Crystal & Symmetry & Method & Remark & Maximum local moment m$_{max}$ [Bohr magnetons] & Spontaneous magnetization [T] & FM stabilisation energy against the most favourable competing order [meV per magnetic atom] \\
\hline
Hg15Cd16NiO16Se16 & P1 & r²SCAN & the magnetic order is undecided & 1.39 & 0.02 & 0.0 \\